Crystal; Symmetry; Case; Functional; Remark; Result
oxygen vacancy (V_O) close to the interface between amorphous HfO2 and amorphous In2O3; -; mixed Hf/In coordination (2 Hf, 2 In), 0.3 Å inside a-In2O3 from interface 2; TASK; "one site in one model; shallow levels aren't counted; the defect moves or rebonds away from this site; a lower structure may be missing"; Fermi-level-independent charge state in the band gap of amorphous In2O3 2 e
shorted SrIrO3(001)/PbZr0.5Ti0.5O3(001)/SrIrO3(001) MFM stack (tetragonal P4mm ferroelectric, IrO2 electrode termination); -; 17 cation planes thick, ending in PbO, ordered alloy, cubic perovskite SrIrO3 strained to fit the film, abrupt single-domain model, at the interface that the polarization points away from; r2SCAN+rVV10; not checked against measurements; "distance along the interface normal from the film's last cations to the 1st electrode layer 2.42 Å; intralayer buckling of the electrode's 1st layer 0.21 Å; Bader charge per unit area of the electrode half nearer the interface -0.09 e/nm²; average Bader charge of the film's outermost O atoms -1.06 e; maximum protrusion of film oxygen beyond the film's outermost cations 0.40 Å"
gas-phase DEA reaction WBr2 + e⁻ → WBr⁻ + Br; -; -; PBE0-D3(BJ)//ωB97X-D3(BJ); "not checked against measurements; includes a large, rough spin-orbit shift; a ground state's spin is unsure"; 0 K thermochemical limit for the reaction 2.48 eV
CrB-type tantalum monoboride; -; at the r2SCAN equilibrium geometry, lattice constants ordered c < a < b; LAK; -; vF (Fermi-surface average) 7.95 ×10⁵ m/s
unimolecular decomposition of InH2Br(g) to InHBr(g) and H(g); -; -; B2GP-PLYP-D3(BJ)//ωB97X-D3(BJ); not checked against measurements; bond dissociation energy (BDE) at 0 K 2.79 eV
GaAs(100)-(2×2), ending in As-S pairs; -; "surface As atom (bonded to S and 2 Ga; level with the surface's top heavy atom; one of 4 alike)"; HSE06 ΔSCF on r2SCAN+rVV10 geometries; "its lab check passed, but had no case like this; its calibration, in a metal, may not carry over"; As 3d5/2 CEBE (vs. vacuum, calibrated to one measured line) 46.53 eV
acid-assisted hydrolytic rupture of the Si–F bond in SiH2(SiH3)–F (a cluster mimicking halogen-etched silicon) by the H3O⁺ ion in aqueous media; -; associative pathway, 3 additional explicit waters, etchant concentration 1 mol/L; PBE0-D3(BJ)/SMD//B3LYP-D4; "this method missed its lab check; probably too high, as the hydronium must stay beside the bond"; "activation free energy at 25 °C (largest rise from the reactants or any earlier minimum) 71.3 kJ/mol; decadic logarithm of the Eyring–Polanyi rate per bond in s⁻¹ at 25 °C with etchant at 1 mol dm⁻³ 0.3"
amorphous Ga-Zn-O with Ga:Zn = 1:2; -; O atom (bonded to 1 Ga and 2 Zn at 1.86 to 1.93 Å), defect-free, melt-quenched sample 2; LAK on r2SCAN geometries; "such values missed their lab check; a learned potential made the glass"; ¹⁷O quadrupolar coupling constant C_Q 3.50 MHz
hydrogen-terminated Si(001)-2×1 surface; -; reaction H* + H* → H2(g) (recombinative desorption) at neighbouring atoms of two dimers in one row (Si-H and Si-H), surface supercell of 2.36 nm²; transition-state theory on ωB97M-V//r2SCAN+rVV10; r2SCAN+rVV10 missed its lab check on barriers; "log10(k/s⁻¹) at 400 °C -6.9; log10(k/s⁻¹) at 600 °C -2.1; log10(k/s⁻¹) at 800 °C 1.0; log10(k/s⁻¹) at 1000 °C 3.1"
anatase TiO2 with 1 Al for Ti and 1 F for O in 8 formula units; -; lowest arrangement found, stress-free, space group Cm; r2SCAN+rVV10; not checked against measurements; "shortest unit-cell edge 3.757 Å; median cell edge length 3.765 Å; maximum lattice parameter 9.490 Å; V/Z 33.55 Å³; maximum displacement from an ideal lattice site 0.16 Å"
polar orthorhombic HfO2 (space group 29) with cation-site Sr at 6.25% and compensating O vacancies on 3.12% of the O sublattice; -; (111) layer strained biaxially by +2%, random alloy modelled by a single Hf30Sr2O62 SQS, no domain walls, long axis as 1 and polarization direction as 3, fluorite taken as the nonpolar reference; r2SCAN+rVV10; "not checked against measurements; the polar phase is strongly distorted"; "C11 300 GPa; C22 366 GPa; C33 381 GPa; C23 115 GPa; C13 92 GPa; C12 108 GPa"
CuAl2; I4/mcm; free-standing 1 nm diameter [100] nanowire, 33 atoms per repeat, as Al22Cu11, 300 K, current along the wire; RPBE on rescaled r2SCAN geometries; "not checked against measurements; partly reconstructed from the ideal cut"; "ballistic Landauer conductance 4.46 G₀; ballistic electrical conductance divided by cross-section area 0.420 ×10¹⁵ S/m²; ballistic conductance per unit area relative to bulk 0.445; relative conductivity σ/σ_bulk (constant-τ approximation, same τ for both) 0.226"
Langmuir–Hinshelwood step H2* + Cl* → HCl* + H* on the (0001) surface of Ru precovered with 6.9 Cl per nm²; -; A = 1.02 nm²; rev-vdW-DF2; -; "TS bond distance of the cleaving H–H bond 1.33 Å; d(H–Cl) at the transition state for the incipient bond 1.37 Å; imaginary frequency of the transition state (magnitude, rigid slab) 49 cm⁻¹; net Bader charge of the adsorbate at the transition state -0.26 e; zero-point vibrational energy correction to the forward reaction barrier 0.04 eV"
elementary step CHCO* + * → CH* + CO* on Rh(211); -; -; RPBE//rev-vdW-DF2; not checked against measurements; ΔrE for separately adsorbed species -1.05 eV
gas-phase dissociative electron attachment e⁻ + FeCp(OH) → FeCp + OH⁻; -; -; r2SCAN-D4//ωB97X-D3(BJ); "not checked against measurements; a ground state's spin is unsure"; 0 K thermochemical limit for the reaction 2.83 eV
Al2O3(0001) (α phase, clean surface); -; ordered monolayer of the thiol C10H5F17S (R-SH → RS* + H*, R = 1H,1H,2H,2H-perfluorodecyl, H* on a surface anion), 1-molecule cell, 2.56 molecules/nm²; rev-vdW-DF2; this kind of calculation missed its lab check; monolayer thickness d between the uppermost atoms of the uncoated substrate and of the molecules, neglecting H 10.4 Å